First-principles data

At the PBE level, EuNi2As2 in I4/mmm, no. 139 shows a formation energy from the elements of -0.75 eV atom⁻¹. According to PBE+U, NaNiMn3O8 in Cm has a formation energy from the elements of -1.60 eV atom⁻¹. At the PBEsol level, K2ClI in R-3m shows a formation energy from the elements of -1.84 eV atom⁻¹. According to PBEsol, phenacite-type Ge3N4 has a formation energy from the elements of -0.22 eV atom⁻¹. Experimentally, Ge3N4 (phase not stated) has a formation enthalpy of -15.1 kcal/mol, or -0.0935 eV/atom (298 K). According to PBE, NbSe2F in Amm2, no. 38 (remark: doubtful: it includes the strain energy of another functional's geometry) has a formation energy from the elements of -1.15 eV atom⁻¹. At the SevenNet-l3i5+D3(BJ) (machine-learned potential) level, Ba2SrTi3O9 in Pmm2 shows a formation energy from the elements of -3.20 eV atom⁻¹. At the MACE-MPA-0+D3(BJ) (machine-learned potential) level, SnSiO4 in Cmmm, no. 65 shows a formation energy from the elements of -2.29 eV atom⁻¹. At the PET-OMat-S (machine-learned potential) level, CrGa2B2 in Imm2 shows a formation energy from the elements of 0.22 eV atom⁻¹. According to PBE+rVV10L, ZrSn2S6 in P-3m1, no. 164 (remark: doubtful: it includes the strain energy of another functional's geometry) has a formation energy from the elements of -0.86 eV atom⁻¹. According to SevenNet-l3i5 (machine-learned potential), Sc4AlN5 in I4/mmm, no. 139 has a formation energy from the elements of -1.74 eV atom⁻¹. According to PBEsol, MgZnAsBr in R3m, no. 160 has a formation energy from the elements of -0.46 eV atom⁻¹. According to rev-vdW-DF2, Ge4InBi3Te10 in Pm (remark: doubtful) has a formation energy from the elements of -0.17 eV atom⁻¹. At the PBEsol level, Ta5Nb5N12 in P321, no. 150 shows a formation energy from the elements of -1.30 eV atom⁻¹. At the PBEsol level, Mn3WP2As2 in Pm, no. 6 shows a formation energy from the elements of -0.41 eV atom⁻¹. At the PBE level, Sn2HfTiO6 in Fm-3m, no. 225 shows a formation energy from the elements of -2.32 eV atom⁻¹. At the PBE level, Ga2Al3As4Bi in R3m, no. 160 shows a formation energy from the elements of -0.30 eV atom⁻¹. At the PBE level, TmTbNi14Ga3 in R3m, no. 160 shows a formation energy from the elements of -0.36 eV atom⁻¹. According to PBE, TaVS5 in I4mm, no. 107 has a formation energy from the elements of -0.47 eV atom⁻¹. According to PBEsol, CdCePd in P-62m, no. 189 has a formation energy from the elements of -0.52 eV atom⁻¹. According to PBE, Hf4Zr2CN5 in Cm, no. 8 has a formation energy from the elements of -1.75 eV atom⁻¹. According to WC, K4PtPdC4 in P-3m1, no. 164 (remark: doubtful: it includes the strain energy of another functional's geometry) has a formation energy from the elements of 0.00 eV atom⁻¹. At the SevenNet-0 (machine-learned potential) level, TaZrTe4 in P2/m, no. 10 (remark: doubtful: it includes the strain energy of another functional's geometry) shows a formation energy from the elements of -0.61 eV atom⁻¹. At the PET-OMat-S (machine-learned potential) level, HfSiC2 in R3m, no. 160 shows a formation energy from the elements of -0.02 eV atom⁻¹. According to SevenNet-0+D3(BJ) (machine-learned potential), GaAlN2 in P3m1, no. 156 (P3m1 ordering, 12% unlike pairs) has a formation energy from the elements of -1.08 eV atom⁻¹. According to r2SCAN+rVV10, HfSnSe3Te in P3m1 (remark: doubtful: it includes the strain energy of another functional's geometry) has a formation energy from the elements of -0.85 eV atom⁻¹. At the PBEsol level, CaNaO2 in P4/mmm, no. 123 shows a formation energy from the elements of -1.85 eV atom⁻¹. According to PET-OMat-S (machine-learned potential), Fe3Co3Mg2C2 in P4mm has a formation energy from the elements of -0.05 eV atom⁻¹. According to MACE-MPA-0 (machine-learned potential), LaY2ScO6 in P3m1, no. 156 has a formation energy from the elements of -3.55 eV atom⁻¹. At the PET-OMAD-S (machine-learned potential) level, Li2HgSn in F-43m, no. 216 shows a formation energy from the elements of -0.39 eV atom⁻¹. At the PBE level, Sr2IrSnO6 in P4/mmm, no. 123 (remark: doubtful: it includes the strain energy of another functional's geometry) shows a formation energy from the elements of -1.81 eV atom⁻¹. At the PET-OMAD-S (machine-learned potential) level, V2WP3 in P-62c, no. 190 shows a formation energy from the elements of -0.83 eV atom⁻¹. According to PBEsol, Al2AsN in Cm, no. 8 has a formation energy from the elements of -0.78 eV atom⁻¹.